1. WMoRu5Co in Amm2, neutral W-on-Mo antisite, 32-atom cell: PBEsol DOS within ~0.4 eV of E$_F$ 0.906 states/eV per atom
2. Mg9In4 in I4/m, neutral In vacancy, 39-atom cell: PBEsol DOS within ~0.4 eV of E$_F$ 0.406 states/eV per atom
3. Sc$_8$As$_3$Se$_4$ in C2/m, $\mathrm{Sn_{As}}$ center (site 2 of 2), 1-in-6 replacement: mBEEF DOS within ~0.4 eV of E$_F$ 0.464 states/eV per atom
4. La2TiIr3Si4 in P-4m2, neutral Si vacancy (site 3 of 3), 30-atom cell: PBEsol DOS within ~0.4 eV of E$_F$ 0.711 states/eV per atom
5. Hf11WO3 in P-1, middle pair: PBEsol DOS within ~0.4 eV of E$_F$ 0.661 states/eV per atom
6. YMn2B2 in I4/mmm, neutral manganese-on-yttrium antisite defect, 25-atom cell: r²SCAN DOS within ~0.4 eV of E$_F$ 0.451 states/eV per atom, spin polarization near E$_F$ -9.89 %, M$_{tot}$ per cell 24.93 Bohr magnetons, highest spin moment of any atom 4.414 Bohr magnetons
7. Au$_{14}$ZnIn in P4/mmm: HSE06 DOS within ~0.4 eV of E$_F$ 0.273 states/eV per atom
8. BaAuZn$_2$Ge in I4mm: PBEsol DOS within ~0.4 eV of E$_F$ 0.383 states/eV per atom
9. PtRh$_2$S$_4$ in I4$_1$/amd, $\mathrm{Xe_{i}}^{0}$ center, 28-atom simulation cell: r²SCAN DOS within ~0.4 eV of E$_F$ 0.372 states/eV per atom
10. TaFe in Pm$\bar{3}$m, $\mathrm{Nb_{Ta}}$ center, 1-in-16 replacement: PBEsol DOS within ~0.4 eV of E$_F$ 0.828 states/eV per atom, spin polarization near E$_F$ 56.05 %, M$_{tot}$ per cell 14.26 Bohr magnetons, highest spin moment of any atom 1.118 Bohr magnetons
11. Al$_4$N$_3$P in P3m1: optB88-vdW DOS within ~0.4 eV of E$_F$ 0.049 states/eV per atom
12. V3Ru5 in Pbam, Fe substituting for V (8-fold site), 1 in 12: r²SCAN+rVV10 DOS within ~0.4 eV of E$_F$ 0.556 states/eV per atom, spin polarization near E$_F$ 4.67 %, M$_{tot}$ per cell 3.721 Bohr magnetons, highest spin moment of any atom 3.042 Bohr magnetons
13. PtPd$_6$Ag in P4/mmm, $\mathrm{Va_{Pd}}^{0}$ center (next to 2 Ag, 8 Pd and 2 Pt), 32-atom simulation cell: r²SCAN+SOC DOS within ~0.4 eV of E$_F$ 1.357 states/eV per atom
14. Zr3Ta5C8 in Cm, neutral C vacancy (site 6 of 8), 48-atom cell: HSE03 DOS within ~0.4 eV of E$_F$ 0.230 states/eV per atom
15. MgV$_2$O$_4$ in P3m1, $\mathrm{Ti_{V}}$ center (site 6 of 6), 1-in-12 replacement: r²SCAN DOS within ~0.4 eV of E$_F$ 0.361 states/eV per atom, spin polarization near E$_F$ 99.63 %, M$_{tot}$ per cell 23 Bohr magnetons, highest spin moment of any atom 1.812 Bohr magnetons
16. Mg3La2Zn3 in R3m, neutral Zn vacancy (site 1 of 3), 32-atom cell: r²SCAN+SOC DOS within ~0.4 eV of E$_F$ 0.436 states/eV per atom
17. Fe$_5$GaAl$_2$ in I4/mmm: PBEsol DOS within ~0.4 eV of E$_F$ 1.018 states/eV per atom, spin polarization near E$_F$ -29.25 %, highest spin moment of any atom 2.207 Bohr magnetons
18. BaSbAs$_2$ in C2/m, $\mathrm{Pb_{Sb}}$ center, 1-in-8 replacement: PBEsol DOS within ~0.4 eV of E$_F$ 0.176 states/eV per atom
19. Ga2Al2N3As in P1, neutral Al-on-As antisite (next to 1 Al and 3 Ga), 32-atom cell: PBEsol DOS within ~0.4 eV of E$_F$ 0.111 states/eV per atom
20. SrCuTeO$_6$ in P312: HSE06 (remark: doubtful: the run may have ended in a false, metastable or unconverged electronic or spin state) DOS within ~0.4 eV of E$_F$ 0.225 states/eV per atom, spin polarization near E$_F$ 100 %, highest spin moment of any atom 0.755 Bohr magnetons
21. SrNi$_2$Si in Pmmn, $\mathrm{Si_{Ni}}^{0}$ center, 32-atom simulation cell: MGGAC DOS within ~0.4 eV of E$_F$ 0.461 states/eV per atom
22. RhNiAuIn in F$\bar{4}$3m, $\mathrm{Cd_{Au}}$ center, 1-in-8 replacement: PBEsol DOS within ~0.4 eV of E$_F$ 0.583 states/eV per atom
23. LaYGe3 in C2/c, Lu substituting for Y, 1 in 6: HSE06 DOS within ~0.4 eV of E$_F$ 0.421 states/eV per atom
24. PtAu$_7$ in Fm$\bar{3}$m, $\mathrm{Au_{i}}^{0}$ center, 32-atom simulation cell: PBEsol DOS within ~0.4 eV of E$_F$ 0.288 states/eV per atom
25. Ba$_2$AgCu in Pmc2$_1$: r²SCAN DOS within ~0.4 eV of E$_F$ 0.681 states/eV per atom
26. Ni3P in P1, S substituting for P, 1 in 8: PBEsol (remark: doubtful: the average over energy may be far from the value at the Fermi level itself, and can even change the other way) DOS within ~0.4 eV of E$_F$ 0.651 states/eV per atom
27. Cu$_2$GeSTe$_2$ in Cm: r²SCAN DOS within ~0.4 eV of E$_F$ 0.291 states/eV per atom
28. La$_2$Rh$_3$Al in R$\bar{3}$m, $\mathrm{Va_{La}}^{0}$ center, 24-atom simulation cell: r²SCAN DOS within ~0.4 eV of E$_F$ 0.440 states/eV per atom
29. Mg$_5$Au$_6$Ga in C2/m: WC (remark: doubtful) DOS within ~0.4 eV of E$_F$ 0.328 states/eV per atom
30. La$_2$Pt$_3$AgGe$_4$ in P$\bar{4}$m2: HSE06 DOS within ~0.4 eV of E$_F$ 0.358 states/eV per atom
31. Mg2AuZn3 in R-3m, Cd substituting for Mg, 1 in 8: LDA DOS within ~0.4 eV of E$_F$ 0.237 states/eV per atom
32. Au3Cu13 in Amm2, Pt substituting for Au (next to 2 Au and 10 Cu), 1 in 6: BEEF-vdW DOS within ~0.4 eV of E$_F$ 0.289 states/eV per atom